A complex of an O vacancy defect and substitutional Al on the Hf site in monoclinic hafnium zirconate (HfZrO4) [Pc] (polar orthorhombic phase, Hf and Zr in alternate (001) planes, charge +2, spin 1/2, on the O site with 2 Hf and 2 Zr at a mean 2.19 Å, about C1 symmetry, nucleus: Al with 6 O at 1.91 to 1.96 Å, part of the defect, 1.94 Å from the atom with the most spin) was studied in r2SCAN on HSE06 geometries, where its quadrupole coupling eQVzz/h of ²⁷Al equals 2.78 MHz and its net spin on the atom (in its Voronoi cell) equals -0.009 electrons. Within HSE06, H in an interstitial position in α-aluminum(III) oxide (charge 0, spin 1/2, about S6 symmetry, nucleus: Al with 6 O at 1.85 to 1.97 Å, 3.66 Å from the atom with the most spin, mean of 6 alike) (remark: this charge is never the stable one) is found to have a quadrupole coupling eQVzz/h of ²⁷Al of 2.18 MHz, a field-gradient asymmetry η of 0.50, a net spin on the atom (in its Voronoi cell) of 0.002 electrons, a net s spin on the atom (in its PAW sphere) of 0.001 electrons and a net p spin on the atom (in its PAW sphere) of 0.001 electrons. A complex of H in an interstitial position and H in an interstitial position in 2H-aluminium nitride (charge -1, spin 1/2, about C3v symmetry, nucleus: Al with 4 N at 1.87 to 1.90 Å and 1 H at 2.00 Å, 2.0 Å from the atom with the most spin, mean of 3 alike) was studied in r2SCAN on HSE06 geometries (remark: this charge is never the stable one), where its quadrupole coupling eQVzz/h of ²⁷Al equals -1.09 MHz and its net spin on the atom (in its Voronoi cell) equals 0.001 electrons. Within r2SCAN on HSE06 geometries, Al on Si's site next to Ge on Si's site in alpha-quartz SiO2 [P3221] (charge 0, spin 1/2, about C1 symmetry, nucleus: Al with 4 O at 1.69 to 1.84 Å, part of the defect, 1.84 Å from the atom with the most spin) (remark: HSE06, which gave the structure, may spread the hole too far) is found to have a quadrupole coupling eQVzz/h of ²⁷Al of 13.9 MHz and a net spin on the atom (in its Voronoi cell) of -0.013 electrons. Within r2SCAN on HSE06 geometries, a complex of a substitutional N atom and a substitutional Al atom in c-elemental silicon (charge -1, spin 1/2, about Cs symmetry, nucleus: Al with 1 N at 1.95 Å and 3 Si at 2.45 to 2.50 Å, part of the defect, 3.67 Å from the atom with the most spin) is found to have a quadrupole coupling eQVzz/h of ²⁷Al of -3.04 MHz and a net spin on the atom (in its Voronoi cell) of 0.010 electrons. Within DD-PBE0 on HSE06 geometries, Al on Hf's site next to interstitial H in monoclinic HfO2 [P21/c] (charge +1, spin 1/2, about C1 symmetry, nucleus: Al with 6 O at 1.87 to 2.18 Å, part of the defect, 2.93 Å from the atom with the most spin) (remark: a lower, rearranged state exists) is found to have a quadrupole coupling eQVzz/h of ²⁷Al of 6.94 MHz and a net spin on the atom (in its Voronoi cell) of -0.003 electrons.